First-principles data

We ran r2SCAN + spin-orbit coupling on orthorhombic YCoGe2 (Cmcm, orthorhombic) (remark: not checked against measurements) and found that its total Fermi surface area, summed over both spins is 22.4 Å⁻², its average Fermi velocity is 5.93 ×10⁵ m/s and its g(E_F), electronic density of states per atom at the Fermi level is 0.422 states/(eV atom).

When orthorhombic Ca2Pt2Cd (Immm, orthorhombic) is calculated with TASK (remark: not checked against measurements), the total Fermi surface area, summed over both spins is 20.8 Å⁻², the average Fermi velocity is 8.26 ×10⁵ m/s and the g(E_F), electronic density of states per atom at the Fermi level is 0.371 states/(eV atom).

We ran RPBE on orthorhombic Sc3OsC4 (Immm, orthorhombic) (remark: not checked against measurements; the lattice has imaginary phonons at 295 K in one or more functionals) and found that its total Fermi surface area, summed over both spins is 17.2 Å⁻², its average Fermi velocity is 4.38 ×10⁵ m/s and its g(E_F), electronic density of states per atom at the Fermi level is 0.308 states/(eV atom).

We ran r2SCAN + spin-orbit coupling on tetragonal YPt2Si2 (I4/mmm, tetragonal) (remark: not checked against measurements; the lattice has imaginary phonons at 295 K in one or more functionals) and found that its total Fermi surface area, summed over both spins is 25.1 Å⁻², its average Fermi velocity is 5.94 ×10⁵ m/s and its g(E_F), electronic density of states per atom at the Fermi level is 0.514 states/(eV atom).